Relaxed structures from a DFT study of Be on Al's site next to a vacancy of Al in AlN (P63mc)

They can include metastable forms and reference structures, such as a clean host or a free molecule. Learned potentials proposed many of the starting structures, and made any amorphous part.

A periodic cell (Al148BeN150), relaxed in HSE06:
299
Lattice="15.5237 0 0 -7.7618 13.4439 0 0 0 14.9044" pbc="T T T"
Al 6.255 1.825 0.031
Al 9.327 1.794 0.003
Al 12.422 1.792 0.007
Al -1.559 4.479 0.008
Al 1.495 4.504 0.033
Al 4.708 4.507 0.032
Al 7.774 4.489 0.002
Al 10.87 4.482 0.002
Al -3.107 7.169 0.002
Al -0.008 7.176 0.002
Al 3.103 7.171 0.002
Al 6.217 7.181 0.003
Al 9.316 7.172 0.002
Al -1.552 9.849 0.002
Al -4.662 9.854 0.007
Al 1.553 9.86 0
Al 4.657 9.862 0.001
Al 7.762 9.862 0.007
Al -3.115 12.486 0.031
Al -0.001 12.546 0.001
Al 3.107 12.547 0.001
Al 6.214 12.55 0.007
Al -0.019 1.809 0.082
Al -6.206 12.521 0.081
N 0.038 1.765 1.94
N 6.191 1.791 1.907
N 9.311 1.791 1.899
N 12.426 1.788 1.902
N -1.544 4.473 1.903
N 1.542 4.487 1.906
N 4.647 4.469 1.909
N 7.755 4.478 1.9
N 10.867 4.48 1.899
N -3.105 7.17 1.899
N -0.003 7.171 1.898
N 3.102 7.168 1.898
N 6.207 7.169 1.899
N 9.313 7.172 1.899
N -4.661 9.871 1.902
N -1.554 9.858 1.897
N 1.55 9.858 1.898
N 4.655 9.858 1.897
N 7.761 9.868 1.902
N -3.107 12.539 1.904
N -0.005 12.548 1.898
N 3.102 12.547 1.897
N 6.204 12.545 1.899
N -6.215 12.596 1.939
N 3.002 1.738 2.182
Be 1.503 0.87 2.536
Al 4.643 0.871 2.504
Al 7.759 0.893 2.491
Al 10.872 0.895 2.486
Al 14.003 0.894 2.491
Al 0.01 3.545 2.502
Al 3.075 3.59 2.506
Al 6.204 3.583 2.504
Al 9.315 3.585 2.487
Al 12.424 3.58 2.486
Al -1.552 6.267 2.486
Al 1.547 6.278 2.492
Al 4.653 6.275 2.492
Al 7.761 6.276 2.487
Al 10.866 6.274 2.486
Al -3.111 8.967 2.486
Al -0.002 8.963 2.487
Al 3.104 8.964 2.485
Al 6.211 8.97 2.486
Al 9.312 8.97 2.486
Al -1.553 11.646 2.491
Al -4.688 11.681 2.501
Al 1.552 11.652 2.484
Al 4.659 11.653 2.485
Al 7.775 11.681 2.491
N 1.549 0.895 4.356
N 4.665 0.891 4.398
N 7.761 0.897 4.384
N 10.864 0.896 4.382
N 13.965 0.893 4.388
N -0.002 3.591 4.395
N 3.104 3.597 4.399
N 6.209 3.586 4.393
N 9.313 3.585 4.383
N 12.417 3.585 4.383
N -1.554 6.275 4.383
N 1.55 6.277 4.386
N 4.657 6.274 4.385
N 7.761 6.274 4.383
N 10.865 6.273 4.383
N -3.106 8.962 4.383
N -0.001 8.963 4.383
N 3.103 8.962 4.382
N 6.207 8.962 4.383
N 9.313 8.961 4.383
N -4.654 11.648 4.394
N -1.552 11.649 4.386
N 4.653 11.65 4.382
N 7.755 11.648 4.388
N 1.55 11.651 4.382
Al 0.016 1.78 4.937
Al 3.08 1.78 4.94
Al -6.213 12.569 4.937
Al 6.209 1.792 4.976
Al 9.315 1.793 4.969
Al 12.421 1.791 4.966
Al -1.554 4.48 4.968
Al 1.546 4.484 4.976
Al 4.656 4.483 4.977
Al 7.764 4.483 4.971
Al 10.867 4.481 4.969
Al -3.106 7.17 4.968
Al -0.004 7.171 4.97
Al 3.103 7.172 4.97
Al 6.21 7.172 4.969
Al 9.314 7.172 4.968
Al -4.66 9.859 4.967
Al -1.555 9.857 4.97
Al 1.551 9.859 4.968
Al 4.656 9.86 4.968
Al 7.761 9.862 4.966
Al -3.107 12.543 4.975
Al 0 12.547 4.97
Al 3.104 12.548 4.968
Al 6.208 12.548 4.966
N -0.002 1.792 6.855
N 3.105 1.794 6.858
N 6.212 1.793 6.872
N 9.314 1.793 6.866
N 12.415 1.794 6.865
N -1.557 4.484 6.865
N 1.551 4.486 6.871
N 4.659 4.485 6.872
N 7.764 4.483 6.867
N 10.865 4.482 6.867
N -3.106 7.17 6.867
N -0.002 7.171 6.867
N 3.104 7.172 6.867
N 6.21 7.171 6.867
N 9.314 7.169 6.867
N -4.658 9.854 6.865
N -1.553 9.857 6.867
N 1.552 9.859 6.867
N 4.656 9.859 6.867
N 7.761 9.856 6.865
N -6.211 12.547 6.855
N -3.102 12.546 6.871
N 0.001 12.547 6.866
N 3.103 12.548 6.867
N 6.205 12.546 6.864
Al 1.55 0.895 7.43
Al 4.653 0.897 7.442
Al 13.971 0.896 7.438
Al -0.005 3.582 7.437
Al 3.103 3.583 7.442
Al 6.213 3.588 7.448
Al -4.663 11.65 7.436
Al 7.761 11.652 7.438
Al 7.765 0.895 7.45
Al 10.868 0.896 7.451
Al 9.316 3.585 7.452
Al 12.418 3.585 7.451
Al -1.554 6.273 7.452
Al 1.551 6.277 7.451
Al 4.657 6.278 7.451
Al 7.762 6.276 7.452
Al 10.866 6.274 7.452
Al -3.107 8.962 7.451
Al -0.001 8.963 7.452
Al 3.105 8.964 7.453
Al 6.21 8.964 7.451
Al 9.313 8.963 7.45
Al -1.551 11.649 7.45
Al 1.553 11.651 7.453
Al 4.657 11.652 7.451
N 1.552 0.896 9.34
N 4.659 0.896 9.348
N 7.767 0.894 9.347
N 13.968 0.894 9.339
N -0.005 3.587 9.336
N 3.105 3.587 9.348
N 6.214 3.588 9.344
N 12.418 3.585 9.35
N 1.552 6.279 9.348
N 4.658 6.28 9.348
N 9.313 8.962 9.35
N -4.658 11.646 9.335
N -1.548 11.649 9.347
N 7.758 11.649 9.338
N 10.867 0.896 9.35
N 9.315 3.585 9.351
N -1.553 6.274 9.351
N 7.762 6.275 9.351
N 10.866 6.274 9.351
N -3.105 8.962 9.35
N 0 8.963 9.351
N 3.104 8.964 9.352
N 6.209 8.964 9.35
N 1.553 11.651 9.351
N 4.656 11.651 9.351
Al -0.007 1.795 9.911
Al 3.103 1.792 9.91
Al 6.217 1.796 9.917
Al 9.318 1.793 9.935
Al 12.421 1.791 9.933
Al -1.553 4.481 9.933
Al 1.543 4.484 9.917
Al 4.663 4.487 9.918
Al 7.765 4.484 9.934
Al 10.868 4.482 9.936
Al -3.105 7.17 9.936
Al -0.002 7.171 9.935
Al 3.104 7.172 9.935
Al 6.211 7.174 9.935
Al 9.315 7.172 9.936
Al -4.658 9.859 9.932
Al -1.553 9.857 9.934
Al 1.552 9.859 9.936
Al 4.657 9.86 9.936
Al 7.761 9.862 9.933
Al -6.211 12.54 9.911
Al -3.107 12.538 9.915
Al 0.001 12.547 9.934
Al 3.106 12.548 9.936
Al 6.211 12.549 9.931
N -0.004 1.798 11.805
N 3.107 1.794 11.832
N 6.217 1.799 11.814
N 9.317 1.793 11.834
N 12.422 1.792 11.833
N -1.552 4.48 11.834
N 1.543 4.482 11.815
N 4.665 4.485 11.815
N 7.764 4.483 11.835
N 10.868 4.482 11.835
N -3.105 7.17 11.835
N -0.002 7.17 11.833
N 3.105 7.168 11.835
N 6.211 7.172 11.834
N 9.315 7.171 11.835
N -4.658 9.86 11.833
N -1.553 9.857 11.833
N 1.552 9.859 11.835
N 4.657 9.86 11.835
N 7.763 9.862 11.833
N -6.207 12.54 11.804
N -3.109 12.538 11.812
N -0.002 12.549 11.835
N 3.105 12.548 11.835
N 6.214 12.551 11.833
Al 4.661 0.892 12.35
Al 1.548 0.893 12.35
Al 7.764 0.898 12.414
Al 10.871 0.896 12.419
Al 13.979 0.9 12.422
Al -0.002 3.578 12.417
Al 3.104 3.589 12.354
Al 6.212 3.587 12.409
Al 9.317 3.586 12.419
Al 12.42 3.583 12.42
Al -1.553 6.272 12.42
Al 1.549 6.272 12.413
Al 4.66 6.275 12.415
Al 7.764 6.277 12.419
Al 10.867 6.274 12.42
Al -3.107 8.963 12.419
Al 0 8.963 12.417
Al 3.106 8.964 12.42
Al 6.211 8.967 12.419
Al 9.313 8.964 12.42
Al -1.556 11.65 12.412
Al -4.664 11.652 12.416
Al 1.553 11.652 12.42
Al 4.661 11.654 12.42
Al 7.768 11.656 12.422
N 1.352 0.779 14.22
N 4.865 0.775 14.23
N 3.105 3.824 14.236
N 7.771 0.899 14.317
N 10.87 0.896 14.318
N 13.975 0.9 14.321
N -0.005 3.578 14.321
N 6.216 3.59 14.316
N 9.316 3.585 14.319
N 12.418 3.584 14.319
N -1.554 6.272 14.319
N 1.546 6.28 14.315
N 4.664 6.282 14.317
N 7.763 6.276 14.319
N 10.866 6.274 14.319
N -3.107 8.962 14.319
N 0 8.963 14.316
N 3.105 8.962 14.318
N 6.21 8.967 14.318
N 9.312 8.962 14.318
N -1.551 11.643 14.314
N -4.666 11.65 14.32
N 1.552 11.652 14.318
N 4.659 11.653 14.317
N 7.766 11.651 14.321

A periodic cell (Al148BeN150, charge -1, net moment 1 μB), relaxed in HSE06:
299
Lattice="15.5237 0 0 -7.7618 13.4439 0 0 0 14.9044" pbc="T T T"
Al -0.012 1.787 0.002
Al 3.109 1.804 0.002
Al 6.213 1.796 0.001
Al 9.321 1.788 0
Al 12.437 1.773 0.003
Al 1.56 4.494 0.002
Al 4.659 4.486 0.001
Al 7.758 4.486 0
Al 10.862 4.484 0.002
Al -3.107 7.171 0
Al 6.185 7.196 -0.001
Al 9.303 7.17 0
Be 4.65 9.796 0.047
Al 7.691 9.814 0.022
Al -4.672 9.863 -0.001
Al -1.548 9.858 -0.001
Al -0.004 12.547 0.001
Al 3.092 12.536 0.014
Al -6.178 12.589 0.02
Al -3.098 12.551 0.001
N 0.016 1.808 1.908
N 3.109 1.795 1.902
N 6.211 1.793 1.9
N 9.313 1.793 1.9
N 12.406 1.807 1.907
N -1.553 4.485 1.9
N 1.558 4.487 1.902
N 4.659 4.478 1.901
N 7.761 4.48 1.9
N 10.86 4.488 1.902
N -3.108 7.172 1.899
N -0.001 7.171 1.899
N 3.104 7.162 1.9
N 6.209 7.162 1.902
N 9.312 7.169 1.899
N 4.654 9.839 1.856
N -4.661 9.861 1.9
N -1.555 9.86 1.899
N 1.548 9.861 1.899
N 7.761 9.851 1.907
N -6.199 12.557 1.905
N -3.103 12.55 1.9
N -0.005 12.55 1.9
N 3.094 12.553 1.901
N 6.21 12.549 2.112
Al 3.122 8.967 2.446
Al 4.621 11.596 2.433
Al 1.553 0.907 2.492
Al 4.659 0.899 2.486
Al 7.763 0.897 2.484
Al 10.869 0.897 2.485
Al 13.971 0.94 2.456
Al 0.005 3.596 2.482
Al 3.106 3.589 2.485
Al 6.21 3.586 2.485
Al 9.313 3.585 2.484
Al 12.414 3.593 2.481
Al -1.552 6.276 2.481
Al 1.556 6.279 2.481
Al 4.656 6.275 2.48
Al 7.757 6.275 2.481
Al 10.864 6.276 2.485
Al -3.106 8.964 2.482
Al 0.003 8.964 2.478
Al 6.18 8.968 2.456
Al 9.311 8.958 2.483
Al 1.547 11.648 2.48
Al 7.798 11.63 2.482
Al -4.65 11.652 2.487
Al -1.552 11.651 2.485
N 1.556 0.898 4.389
N 4.658 0.897 4.385
N 7.761 0.897 4.384
N 10.864 0.898 4.383
N 13.972 0.908 4.375
N 0.001 3.591 4.383
N 3.105 3.586 4.385
N 6.21 3.584 4.385
N 9.314 3.585 4.384
N 12.417 3.591 4.383
N -1.554 6.276 4.382
N 1.55 6.275 4.382
N 4.656 6.27 4.38
N 7.763 6.271 4.382
N 10.866 6.275 4.384
N -3.106 8.964 4.382
N -0.004 8.963 4.379
N 3.102 8.961 4.367
N 6.209 8.959 4.372
N 9.316 8.961 4.382
N 4.653 11.647 4.361
N 7.772 11.649 4.383
N -4.655 11.652 4.385
N -1.553 11.651 4.384
N 1.549 11.652 4.379
Al 4.655 9.855 4.946
Al 6.205 12.55 4.939
Al -0.001 1.797 4.964
Al 3.107 1.795 4.971
Al 6.211 1.793 4.97
Al 9.314 1.792 4.969
Al 12.418 1.796 4.962
Al -1.553 4.484 4.967
Al 1.552 4.485 4.968
Al 4.657 4.483 4.968
Al 7.762 4.482 4.969
Al 10.866 4.483 4.969
Al -3.105 7.171 4.969
Al 0 7.171 4.966
Al 3.104 7.174 4.956
Al 6.208 7.171 4.957
Al 9.313 7.169 4.968
Al -4.658 9.858 4.968
Al -1.552 9.858 4.967
Al 1.555 9.856 4.955
Al 7.757 9.853 4.96
Al -3.103 12.548 4.97
Al 0.001 12.547 4.968
Al 3.106 12.546 4.955
Al -6.207 12.55 4.971
N 4.655 9.858 6.85
N 6.209 12.547 6.846
N -0.001 1.794 6.862
N 3.106 1.793 6.867
N 6.21 1.792 6.868
N 9.314 1.792 6.866
N 12.418 1.793 6.861
N -1.553 4.482 6.866
N 1.552 4.481 6.867
N 4.657 4.48 6.867
N 7.762 4.48 6.867
N 10.866 4.481 6.868
N -3.106 7.17 6.868
N -0.001 7.17 6.866
N 3.104 7.168 6.857
N 6.209 7.166 6.857
N 9.313 7.169 6.867
N -4.657 9.858 6.866
N -1.554 9.858 6.867
N 1.55 9.858 6.855
N 7.762 9.858 6.859
N -6.21 12.547 6.868
N -3.105 12.548 6.868
N -0.001 12.547 6.866
N 3.104 12.547 6.855
Al 10.868 0.894 7.448
Al 13.97 0.892 7.445
Al 4.656 6.276 7.449
Al 3.103 8.962 7.439
Al 6.207 8.96 7.437
Al 1.555 11.648 7.447
Al 4.658 11.65 7.438
Al 7.755 11.651 7.446
Al 1.55 0.899 7.45
Al 4.657 0.897 7.455
Al 7.763 0.895 7.454
Al -0.001 3.584 7.454
Al 3.104 3.586 7.454
Al 6.209 3.585 7.454
Al 9.314 3.584 7.455
Al 12.419 3.583 7.454
Al -1.552 6.273 7.455
Al 1.553 6.275 7.452
Al 7.759 6.274 7.452
Al 10.865 6.273 7.455
Al -3.105 8.962 7.455
Al 0.002 8.963 7.452
Al 9.312 8.963 7.451
Al -4.657 11.65 7.453
Al -1.552 11.65 7.454
N 1.552 0.898 9.344
N 10.867 0.893 9.345
N 13.97 0.89 9.342
N 1.552 6.273 9.349
N 4.656 6.275 9.347
N 3.1 8.959 9.332
N 6.208 8.957 9.328
N 9.312 8.962 9.348
N -4.656 11.649 9.348
N 1.552 11.648 9.345
N 4.656 11.649 9.333
N 7.756 11.65 9.347
N 4.657 0.896 9.351
N 7.763 0.895 9.351
N -0.002 3.583 9.35
N 3.104 3.585 9.35
N 6.209 3.585 9.351
N 9.314 3.583 9.352
N 12.419 3.581 9.351
N -1.553 6.272 9.353
N 7.76 6.274 9.35
N 10.865 6.272 9.353
N -3.106 8.962 9.353
N 0 8.962 9.35
N -1.553 11.65 9.351
Al -0.006 1.787 9.943
Al 3.102 1.793 9.938
Al 6.21 1.792 9.939
Al 9.318 1.789 9.94
Al 12.422 1.786 9.944
Al -1.553 4.477 9.944
Al 1.55 4.481 9.941
Al 4.656 4.484 9.937
Al 7.762 4.482 9.94
Al 10.868 4.478 9.941
Al -3.105 7.168 9.941
Al 0.001 7.169 9.94
Al 3.104 7.175 9.941
Al 6.206 7.175 9.941
Al 9.311 7.17 9.94
Al -4.662 9.858 9.94
Al -1.551 9.857 9.94
Al 1.559 9.855 9.942
Al 4.656 9.852 9.919
Al 7.751 9.852 9.932
Al -6.211 12.549 9.926
Al -3.105 12.547 9.938
Al 0.003 12.545 9.937
Al 3.108 12.542 9.935
Al 6.199 12.546 9.942
N -0.001 1.784 11.831
N 3.106 1.793 11.834
N 6.211 1.792 11.835
N 9.317 1.789 11.837
N 12.419 1.783 11.833
N -1.553 4.477 11.84
N 1.551 4.481 11.836
N 4.657 4.481 11.833
N 7.762 4.482 11.837
N 10.868 4.479 11.837
N -3.106 7.17 11.838
N -0.001 7.17 11.837
N 3.105 7.174 11.835
N 6.206 7.173 11.836
N 9.312 7.17 11.836
N 4.656 9.844 11.791
N 7.747 9.85 11.823
N -4.664 9.859 11.839
N -1.553 9.857 11.837
N 1.559 9.856 11.837
N -3.106 12.547 11.835
N 0 12.546 11.833
N 3.108 12.541 11.827
N 6.195 12.536 11.844
N -6.209 12.552 11.818
Al 1.548 0.898 12.421
Al 4.657 0.897 12.422
Al 7.765 0.894 12.422
Al 10.875 0.885 12.425
Al -0.001 3.574 12.432
Al 3.104 3.588 12.422
Al 6.209 3.587 12.422
Al 9.316 3.583 12.423
Al 12.421 3.571 12.433
Al -1.551 6.27 12.426
Al 1.557 6.278 12.426
Al 4.655 6.277 12.424
Al 7.754 6.279 12.426
Al 10.864 6.272 12.423
Al -3.108 8.963 12.425
Al 0.009 8.963 12.427
Al 9.297 8.966 12.424
Al 1.558 11.648 12.424
Al 4.658 11.613 12.426
Al -4.664 11.655 12.42
Al -1.551 11.65 12.421
Al 7.75 11.652 12.379
Al 13.97 0.875 12.487
Al 3.128 8.973 12.46
Al 6.18 8.971 12.461
N 7.959 11.541 14.249
N 1.565 0.91 14.319
N 4.66 0.9 14.321
N 7.761 0.897 14.32
N 10.868 0.882 14.323
N 13.979 1.005 14.32
N 0.018 3.604 14.326
N 3.11 3.59 14.319
N 6.21 3.585 14.319
N 9.31 3.584 14.321
N 12.405 3.596 14.327
N -1.553 6.277 14.323
N 1.561 6.285 14.321
N 4.655 6.266 14.318
N 7.751 6.277 14.323
N 10.86 6.279 14.321
N -3.111 8.967 14.322
N 0.006 8.967 14.323
N 3.139 8.975 14.338
N 6.15 8.973 14.342
N 9.296 8.964 14.323
N 4.432 11.393 14.286
N -4.649 11.658 14.319
N -1.555 11.652 14.318
N 1.532 11.654 14.318
Al -1.552 4.474 14.901
Al 0.007 7.174 14.903
Al 3.122 7.2 14.903
Al 1.593 9.857 14.9

A periodic cell (Al148BeN150, charge -2), relaxed in HSE06:
299
Lattice="15.5237 0 0 -7.7618 13.4439 0 0 0 14.9044" pbc="T T T"
Al 3.101 1.801 0.003
Al 6.213 1.795 0.004
Al 9.328 1.786 0.001
Al 1.56 4.495 0.005
Al 4.658 4.487 0.004
Al 7.759 4.486 0.003
Al 10.862 4.486 0.005
Al -3.107 7.171 0.002
Al 0.007 7.174 0
Al 3.122 7.203 0.002
Al 6.186 7.201 0.003
Al 9.302 7.174 0.004
Al 7.688 9.821 0.036
Al -4.676 9.865 0.003
Al -1.548 9.859 0.002
Al 1.597 9.86 -0.001
Al 0.001 12.547 0.004
Al 3.109 12.536 0.024
Al -6.189 12.59 0.033
Al -3.101 12.551 0.004
Be 4.652 9.807 0.058
N 0.01 1.802 1.903
N 3.107 1.794 1.903
N 6.211 1.792 1.903
N 9.315 1.792 1.901
N 12.412 1.801 1.902
N -1.553 4.484 1.899
N 1.557 4.486 1.905
N 4.659 4.478 1.903
N 7.762 4.48 1.902
N 10.862 4.487 1.904
N -3.107 7.172 1.901
N -0.001 7.171 1.9
N 3.104 7.163 1.903
N 6.209 7.162 1.905
N 9.314 7.169 1.902
N 4.653 9.84 1.858
N 7.764 9.848 1.915
N -4.659 9.86 1.903
N -1.555 9.86 1.901
N 1.547 9.86 1.901
N -3.102 12.548 1.903
N -0.003 12.548 1.902
N 3.098 12.549 1.906
N -6.199 12.552 1.911
N 6.215 12.529 2.139
Al 13.972 0.861 2.445
Al 3.129 8.975 2.449
Al 4.684 11.624 2.438
Al 1.541 0.9 2.489
Al 4.656 0.897 2.486
Al 7.767 0.895 2.484
Al 10.882 0.89 2.481
Al 0 3.581 2.477
Al 3.104 3.587 2.485
Al 6.21 3.586 2.486
Al 9.316 3.582 2.484
Al 12.42 3.578 2.477
Al -1.552 6.272 2.481
Al 1.556 6.278 2.482
Al 4.656 6.277 2.482
Al 7.757 6.277 2.483
Al 10.864 6.274 2.486
Al -3.107 8.964 2.484
Al 0.005 8.965 2.48
Al 6.18 8.978 2.459
Al 9.307 8.963 2.488
Al 1.56 11.649 2.482
Al -4.659 11.652 2.491
Al -1.55 11.651 2.486
Al 7.742 11.656 2.488
N 1.557 0.897 4.39
N 4.66 0.896 4.386
N 7.76 0.896 4.385
N 10.863 0.897 4.385
N 13.972 0.935 4.39
N 0.004 3.595 4.382
N 3.107 3.585 4.386
N 6.21 3.584 4.386
N 9.312 3.585 4.385
N 12.415 3.595 4.381
N -1.554 6.276 4.382
N 1.549 6.273 4.383
N 4.656 6.269 4.383
N 7.764 6.27 4.384
N 10.867 6.274 4.386
N -3.104 8.962 4.385
N -0.004 8.961 4.382
N 3.097 8.953 4.371
N 6.209 8.957 4.379
N 9.322 8.952 4.387
N -4.645 11.65 4.389
N 4.619 11.625 4.391
N 7.805 11.627 4.409
N -1.553 11.651 4.386
N 1.54 11.65 4.382
Al 6.205 12.544 4.843
Al -0.006 1.796 4.96
Al 3.104 1.793 4.968
Al 6.211 1.792 4.97
Al 9.318 1.79 4.966
Al 12.423 1.795 4.958
Al -1.553 4.48 4.962
Al 1.551 4.483 4.966
Al 4.657 4.482 4.969
Al 7.763 4.481 4.969
Al 10.867 4.481 4.966
Al -3.105 7.169 4.968
Al 0 7.17 4.966
Al 3.103 7.172 4.958
Al 6.208 7.172 4.958
Al 9.314 7.167 4.969
Al -4.658 9.857 4.969
Al -1.552 9.858 4.968
Al 1.556 9.856 4.955
Al 4.649 9.854 4.952
Al 7.762 9.852 4.964
Al -6.205 12.544 4.973
Al -3.102 12.547 4.971
Al 0.001 12.546 4.968
Al 3.105 12.54 4.957
N 6.209 12.546 6.811
N 0.006 1.798 6.862
N 3.11 1.795 6.866
N 6.21 1.792 6.869
N 9.31 1.794 6.865
N 12.412 1.797 6.861
N -1.553 4.484 6.863
N 1.554 4.482 6.866
N 4.658 4.48 6.868
N 7.762 4.48 6.869
N 10.864 4.483 6.867
N -3.105 7.17 6.869
N -0.001 7.17 6.867
N 3.103 7.166 6.86
N 6.209 7.162 6.859
N 9.314 7.166 6.869
N 4.654 9.848 6.858
N 7.764 9.849 6.866
N -4.655 9.857 6.869
N -1.553 9.858 6.869
N 1.549 9.857 6.858
N -6.201 12.55 6.872
N -3.102 12.548 6.87
N -0.003 12.548 6.868
N 3.096 12.549 6.86
Al 1.552 0.899 7.445
Al 10.867 0.894 7.444
Al 13.97 0.883 7.417
Al -0.001 3.584 7.449
Al 12.419 3.583 7.449
Al 3.104 8.961 7.441
Al 6.207 8.958 7.438
Al 1.555 11.649 7.448
Al 4.665 11.654 7.412
Al 7.749 11.655 7.42
Al 4.657 0.897 7.455
Al 7.763 0.895 7.454
Al 3.104 3.586 7.453
Al 6.209 3.585 7.455
Al 9.315 3.584 7.454
Al -1.552 6.272 7.454
Al 1.554 6.274 7.452
Al 4.656 6.276 7.45
Al 7.759 6.274 7.453
Al 10.866 6.272 7.455
Al -3.105 8.962 7.456
Al 0.003 8.963 7.453
Al 9.312 8.962 7.452
Al -4.657 11.65 7.453
Al -1.551 11.651 7.456
N 1.556 0.9 9.338
N 10.863 0.894 9.339
N 13.97 0.892 9.323
N -0.001 3.588 9.344
N 12.419 3.587 9.344
N 4.656 6.275 9.349
N 3.099 8.959 9.334
N 6.209 8.955 9.328
N 9.315 8.961 9.349
N -4.654 11.649 9.349
N 1.55 11.647 9.346
N 4.657 11.651 9.318
N 7.757 11.652 9.332
N 4.658 0.896 9.352
N 7.762 0.896 9.352
N 3.105 3.586 9.35
N 6.209 3.585 9.353
N 9.314 3.584 9.352
N -1.553 6.274 9.353
N 1.552 6.274 9.35
N 7.76 6.274 9.352
N 10.866 6.274 9.354
N -3.105 8.962 9.355
N 0 8.962 9.352
N -1.552 11.65 9.354
Al -0.005 1.788 9.927
Al 3.101 1.793 9.938
Al 6.211 1.792 9.941
Al 9.32 1.789 9.94
Al 12.422 1.787 9.928
Al -1.553 4.477 9.943
Al 1.549 4.481 9.941
Al 4.656 4.485 9.939
Al 7.763 4.483 9.941
Al 10.87 4.478 9.942
Al -3.105 7.168 9.943
Al 0.001 7.17 9.942
Al 3.105 7.176 9.943
Al 6.206 7.177 9.943
Al 9.311 7.171 9.942
Al -4.662 9.859 9.942
Al -1.551 9.857 9.943
Al 1.559 9.856 9.944
Al 4.657 9.857 9.913
Al 7.751 9.856 9.924
Al -6.214 12.55 9.917
Al -3.106 12.547 9.94
Al 0.005 12.545 9.939
Al 3.111 12.543 9.926
Al 6.2 12.549 9.927
N 0.007 1.791 11.808
N 3.107 1.794 11.834
N 6.211 1.792 11.837
N 9.315 1.79 11.836
N 12.41 1.791 11.809
N -1.553 4.478 11.838
N 1.552 4.484 11.835
N 4.658 4.482 11.835
N 7.762 4.483 11.838
N 10.866 4.482 11.836
N -3.106 7.171 11.839
N 0 7.171 11.838
N 3.106 7.176 11.836
N 6.206 7.175 11.838
N 9.311 7.172 11.837
N 4.658 9.848 11.786
N -4.664 9.86 11.84
N -1.552 9.858 11.84
N 1.56 9.858 11.838
N 7.747 9.853 11.816
N -3.106 12.548 11.837
N 0.001 12.547 11.835
N 3.109 12.543 11.819
N 6.196 12.544 11.828
N -6.208 12.554 11.809
Al 1.542 0.899 12.418
Al 4.655 0.898 12.425
Al 7.766 0.895 12.425
Al 10.88 0.886 12.422
Al -0.002 3.571 12.434
Al 3.102 3.588 12.424
Al 6.209 3.587 12.424
Al 9.317 3.583 12.425
Al 12.42 3.568 12.435
Al -1.551 6.269 12.428
Al 1.558 6.279 12.429
Al 4.655 6.28 12.427
Al 7.754 6.281 12.429
Al 10.863 6.273 12.426
Al -3.109 8.965 12.428
Al 0.01 8.965 12.431
Al 9.293 8.97 12.427
Al 4.664 11.622 12.424
Al -4.668 11.658 12.422
Al -1.551 11.652 12.424
Al 1.564 11.652 12.427
Al 7.746 11.659 12.371
Al 13.969 0.896 12.474
Al 3.132 8.977 12.462
Al 6.182 8.977 12.462
N 7.972 11.53 14.235
N 1.562 0.909 14.315
N 4.659 0.9 14.323
N 7.761 0.898 14.322
N 10.869 0.883 14.318
N 13.976 1.051 14.268
N 0.024 3.614 14.325
N 3.111 3.59 14.321
N 6.209 3.585 14.321
N 9.309 3.585 14.322
N 12.396 3.608 14.325
N -1.553 6.279 14.323
N 1.563 6.287 14.323
N 4.656 6.267 14.32
N 7.751 6.277 14.325
N 10.857 6.283 14.323
N -3.111 8.968 14.325
N 0.007 8.969 14.325
N 3.137 8.974 14.338
N 6.153 8.974 14.341
N 9.295 8.965 14.324
N 4.433 11.391 14.276
N -4.651 11.66 14.321
N -1.555 11.654 14.321
N 1.537 11.657 14.319
Al -0.033 1.782 14.899
Al 12.454 1.771 14.899
Al -1.552 4.47 14.899
